Computed values

When the V-Ni compound VNi in Pmma, orthorhombic is calculated with MEAM (force field), the energy relative to the CsCl-type phase is 49.25 meV atom⁻¹.
We ran HSE06 hybrid DFT on EuHg in R-3m (remark: doubtful: it includes the strain energy of another functional's geometry) and found that its energy relative to the CsCl-type phase is 172.2 meV atom⁻¹.